DFT results

r2SCAN meta-GGA gives La2TiPd3Sb4 (P-4m2, No. 115) a Drude plasma energy ħΩ_p of 2.79 eV, a v_F,rms of 4.32 ×10⁵ m/s, a ρ_0λ product of 36.1 ×10⁻¹⁶ Ω m², a min. plasma freq. of 0.96 eV, an ω_p,max of 3.34 eV and a ρλ along the most favorable axis of 26.6 ×10⁻¹⁶ Ω m².
r²SCAN+rVV10 predicts that Zn2AuTe3 (Cc, No. 9) has a Drude plasma energy ħΩ_p of 2.73 eV, a v_F,rms of 4.62 ×10⁵ m/s, a ρ_0λ product of 32.8 ×10⁻¹⁶ Ω m², a min. plasma freq. of 2.50 eV, an ω_p,max of 3.06 eV and a ρλ along the most favorable axis of 25.4 ×10⁻¹⁶ Ω m².
r2SCAN meta-GGA gives MnFe3Ga2 (C2/c) a Drude plasma energy ħΩ_p of 4.60 eV, a v_F,rms of 5.21 ×10⁵ m/s, a ρ_0λ product of 14.7 ×10⁻¹⁶ Ω m², a min. plasma freq. of 4.22 eV, an ω_p,max of 4.95 eV and a ρλ along the most favorable axis of 12.9 ×10⁻¹⁶ Ω m².
r²SCAN+rVV10 gives BaNbS4 (C2/c, No. 15) a Drude plasma energy ħΩ_p of 1.00 eV, a v_F,rms of 2.18 ×10⁵ m/s, a ρ_0λ product of 115 ×10⁻¹⁶ Ω m², a min. plasma freq. of 0.56 eV, an ω_p,max of 1.41 eV and a ρλ along the most favorable axis of 64.2 ×10⁻¹⁶ Ω m².
r2SCAN meta-GGA predicts that Ca4LaPd2 (P21/m, No. 11) has a Drude plasma energy ħΩ_p of 2.30 eV, a v_F,rms of 2.67 ×10⁵ m/s, a ρ_0λ product of 26.9 ×10⁻¹⁶ Ω m², a min. plasma freq. of 2.05 eV, an ω_p,max of 2.63 eV and a ρλ along the most favorable axis of 21.3 ×10⁻¹⁶ Ω m².
r²SCAN+rVV10 predicts that Fr2NaMnAs2 (Ibam, No. 72) has a Drude plasma energy ħΩ_p of 1.34 eV, a v_F,rms of 3.23 ×10⁵ m/s, a ρ_0λ product of 94.3 ×10⁻¹⁶ Ω m², a min. plasma freq. of 0.61 eV, an ω_p,max of 1.96 eV and a ρλ along the most favorable axis of 46.8 ×10⁻¹⁶ Ω m².
r2SCAN meta-GGA predicts that LaMgZnGa2 (I-4m2, No. 119) has a Drude plasma energy ħΩ_p of 4.06 eV, a v_F,rms of 6.90 ×10⁵ m/s, a ρ_0λ product of 21.9 ×10⁻¹⁶ Ω m², a min. plasma freq. of 3.33 eV, an ω_p,max of 4.38 eV and a ρλ along the most favorable axis of 20.5 ×10⁻¹⁶ Ω m².
r2SCAN meta-GGA predicts that AgIn5 (Cmmm, No. 65) has a Drude plasma energy ħΩ_p of 9.09 eV, a v_F,rms of 13.7 ×10⁵ m/s, a ρ_0λ product of 8.43 ×10⁻¹⁶ Ω m², a min. plasma freq. of 8.90 eV, an ω_p,max of 9.33 eV and a ρλ along the most favorable axis of 8.13 ×10⁻¹⁶ Ω m².
r2SCAN meta-GGA gives CrMnFeSi (F-43m, No. 216) a Drude plasma energy ħΩ_p of 2.37 eV, a v_F,rms of 1.57 ×10⁵ m/s, a ρ_0λ product of 15.0 ×10⁻¹⁶ Ω m² and a spin polarization of the current of 100 %.
r2SCAN meta-GGA predicts that Y3MnAl3Si2 (P-62m, No. 189) has a Drude plasma energy ħΩ_p of 2.08 eV, a v_F,rms of 2.82 ×10⁵ m/s, a ρ_0λ product of 33.5 ×10⁻¹⁶ Ω m², a min. plasma freq. of 1.96 eV, an ω_p,max of 2.30 eV and a ρλ along the most favorable axis of 28.1 ×10⁻¹⁶ Ω m².
r2SCAN meta-GGA gives Ti2Pd6Au (C2/m) a Drude plasma energy ħΩ_p of 2.97 eV, a v_F,rms of 2.58 ×10⁵ m/s, a ρ_0λ product of 17.7 ×10⁻¹⁶ Ω m², a min. plasma freq. of 2.68 eV, an ω_p,max of 3.37 eV and a ρλ along the most favorable axis of 15.5 ×10⁻¹⁶ Ω m².
r2SCAN meta-GGA gives Fe7Al2 (P-3m1, No. 164) a Drude plasma energy ħΩ_p of 5.32 eV, a v_F,rms of 4.81 ×10⁵ m/s, a ρ_0λ product of 11.5 ×10⁻¹⁶ Ω m², a min. plasma freq. of 4.60 eV, an ω_p,max of 5.64 eV and a ρλ along the most favorable axis of 10.3 ×10⁻¹⁶ Ω m².
r2SCAN meta-GGA predicts that Sc2IrZn (Fm-3m, No. 225) has a Drude plasma energy ħΩ_p of 4.92 eV, a v_F,rms of 5.64 ×10⁵ m/s and a ρ_0λ product of 11.7 ×10⁻¹⁶ Ω m².
r2SCAN meta-GGA gives LaRu2AlC (Cmcm, No. 63) a Drude plasma energy ħΩ_p of 3.47 eV, a v_F,rms of 3.13 ×10⁵ m/s, a ρ_0λ product of 13.4 ×10⁻¹⁶ Ω m², a min. plasma freq. of 2.39 eV, an ω_p,max of 4.32 eV and a ρλ along the most favorable axis of 8.67 ×10⁻¹⁶ Ω m².
r2SCAN meta-GGA gives Y2FeRu3 (R-3m, No. 166) a Drude plasma energy ħΩ_p of 3.65 eV, a v_F,rms of 3.46 ×10⁵ m/s, a ρ_0λ product of 14.9 ×10⁻¹⁶ Ω m², a min. plasma freq. of 3.02 eV, an ω_p,max of 3.93 eV and a ρλ along the most favorable axis of 13.4 ×10⁻¹⁶ Ω m².
r2SCAN meta-GGA gives Eu2VSbO7 (Ima2, No. 46) a Drude plasma energy ħΩ_p of 0.52 eV, a v_F,rms of 0.34 ×10⁵ m/s, a ρ_0λ product of 72.0 ×10⁻¹⁶ Ω m², a min. plasma freq. of 0.33 eV, an ω_p,max of 0.69 eV and a ρλ along the most favorable axis of 48.1 ×10⁻¹⁶ Ω m².
r2SCAN meta-GGA predicts that LaYRhGa (Amm2, No. 38) has a Drude plasma energy ħΩ_p of 3.51 eV, a v_F,rms of 3.88 ×10⁵ m/s, a ρ_0λ product of 16.9 ×10⁻¹⁶ Ω m², a min. plasma freq. of 2.79 eV, an ω_p,max of 4.16 eV and a ρλ along the most favorable axis of 12.5 ×10⁻¹⁶ Ω m².
r2SCAN meta-GGA predicts that MgTi3Zn4 (Pmmm, No. 47) has a Drude plasma energy ħΩ_p of 2.21 eV, a v_F,rms of 2.87 ×10⁵ m/s, a ρ_0λ product of 31.2 ×10⁻¹⁶ Ω m², a min. plasma freq. of 1.41 eV, an ω_p,max of 3.26 eV and a ρλ along the most favorable axis of 15.2 ×10⁻¹⁶ Ω m².
r2SCAN meta-GGA predicts that La6Ag5In (Cmmm, No. 65) has a Drude plasma energy ħΩ_p of 3.19 eV, a v_F,rms of 3.82 ×10⁵ m/s, a ρ_0λ product of 20.1 ×10⁻¹⁶ Ω m², a min. plasma freq. of 3.13 eV, an ω_p,max of 3.22 eV and a ρλ along the most favorable axis of 19.8 ×10⁻¹⁶ Ω m².
r2SCAN meta-GGA gives ZrGa2Al (P4/mmm, No. 123) a Drude plasma energy ħΩ_p of 7.16 eV, a v_F,rms of 9.19 ×10⁵ m/s, a ρ_0λ product of 9.50 ×10⁻¹⁶ Ω m², a min. plasma freq. of 6.79 eV, an ω_p,max of 7.34 eV and a ρλ along the most favorable axis of 9.10 ×10⁻¹⁶ Ω m².
r2SCAN meta-GGA predicts that Pd4Au3Al2 (C2/m, No. 12) has a Drude plasma energy ħΩ_p of 5.87 eV, a v_F,rms of 8.09 ×10⁵ m/s, a ρ_0λ product of 12.2 ×10⁻¹⁶ Ω m², a min. plasma freq. of 4.37 eV, an ω_p,max of 7.04 eV and a ρλ along the most favorable axis of 8.97 ×10⁻¹⁶ Ω m².
r2SCAN meta-GGA predicts that Sc2IrGa (P4/mmm) has a Drude plasma energy ħΩ_p of 4.23 eV, a v_F,rms of 4.57 ×10⁵ m/s, a ρ_0λ product of 14.0 ×10⁻¹⁶ Ω m², a min. plasma freq. of 4.12 eV, an ω_p,max of 4.44 eV and a ρλ along the most favorable axis of 14.0 ×10⁻¹⁶ Ω m².
r²SCAN+rVV10 predicts that La4GeAsI2 (P2/m, No. 10) has a Drude plasma energy ħΩ_p of 2.79 eV, a v_F,rms of 4.53 ×10⁵ m/s, a ρ_0λ product of 31.0 ×10⁻¹⁶ Ω m², a min. plasma freq. of 1.77 eV, an ω_p,max of 3.28 eV and a ρλ along the most favorable axis of 23.4 ×10⁻¹⁶ Ω m².
r2SCAN meta-GGA predicts that ScHf2Rh5 (Pbam) has a Drude plasma energy ħΩ_p of 3.19 eV, a v_F,rms of 3.14 ×10⁵ m/s, a ρ_0λ product of 16.7 ×10⁻¹⁶ Ω m², a min. plasma freq. of 2.20 eV, an ω_p,max of 3.59 eV and a ρλ along the most favorable axis of 13.2 ×10⁻¹⁶ Ω m².
r2SCAN meta-GGA gives Cs2Mg3ScF12 (R-3m, No. 166) a Drude plasma energy ħΩ_p of 0.66 eV, a v_F,rms of 0.70 ×10⁵ m/s, a ρ_0λ product of 82.2 ×10⁻¹⁶ Ω m², a min. plasma freq. of 0.14 eV, an ω_p,max of 0.80 eV and a ρλ along the most favorable axis of 55.9 ×10⁻¹⁶ Ω m².
r2SCAN meta-GGA gives YAu4GaAl2 (R-3m) a Drude plasma energy ħΩ_p of 5.54 eV, a v_F,rms of 8.72 ×10⁵ m/s, a ρ_0λ product of 14.7 ×10⁻¹⁶ Ω m², a min. plasma freq. of 2.97 eV, an ω_p,max of 6.45 eV and a ρλ along the most favorable axis of 11.2 ×10⁻¹⁶ Ω m².
r2SCAN meta-GGA predicts that SrYAg2 (Amm2, No. 38) has a Drude plasma energy ħΩ_p of 3.54 eV, a v_F,rms of 4.74 ×10⁵ m/s, a ρ_0λ product of 20.3 ×10⁻¹⁶ Ω m², a min. plasma freq. of 3.05 eV, an ω_p,max of 3.91 eV and a ρλ along the most favorable axis of 17.1 ×10⁻¹⁶ Ω m².
r2SCAN meta-GGA gives Y2Ni3RhP4 (P-4m2, No. 115) a Drude plasma energy ħΩ_p of 3.44 eV, a v_F,rms of 4.31 ×10⁵ m/s, a ρ_0λ product of 19.9 ×10⁻¹⁶ Ω m², a min. plasma freq. of 2.62 eV, an ω_p,max of 3.78 eV and a ρλ along the most favorable axis of 15.7 ×10⁻¹⁶ Ω m².
r2SCAN meta-GGA gives Sc2AuSi3 (Fmmm, No. 69) a Drude plasma energy ħΩ_p of 2.77 eV, a v_F,rms of 3.94 ×10⁵ m/s, a ρ_0λ product of 27.2 ×10⁻¹⁶ Ω m², a min. plasma freq. of 2.54 eV, an ω_p,max of 2.91 eV and a ρλ along the most favorable axis of 24.4 ×10⁻¹⁶ Ω m².
r2SCAN meta-GGA gives Sc4As3P (Cmmm, No. 65) a Drude plasma energy ħΩ_p of 2.41 eV, a v_F,rms of 6.48 ×10⁵ m/s, a ρ_0λ product of 56.8 ×10⁻¹⁶ Ω m², a min. plasma freq. of 2.31 eV, an ω_p,max of 2.59 eV and a ρλ along the most favorable axis of 50.3 ×10⁻¹⁶ Ω m².
r2SCAN meta-GGA gives Sc2Pd4GeSi (Amm2, No. 38) a Drude plasma energy ħΩ_p of 3.78 eV, a v_F,rms of 4.71 ×10⁵ m/s, a ρ_0λ product of 18.2 ×10⁻¹⁶ Ω m², a min. plasma freq. of 2.72 eV, an ω_p,max of 5.18 eV and a ρλ along the most favorable axis of 10.5 ×10⁻¹⁶ Ω m².
r2SCAN meta-GGA predicts that V2Mn (I4/mmm, No. 139) has a Drude plasma energy ħΩ_p of 5.01 eV, a v_F,rms of 4.95 ×10⁵ m/s, a ρ_0λ product of 10.1 ×10⁻¹⁶ Ω m², a min. plasma freq. of 3.91 eV, an ω_p,max of 5.48 eV and a ρλ along the most favorable axis of 8.36 ×10⁻¹⁶ Ω m².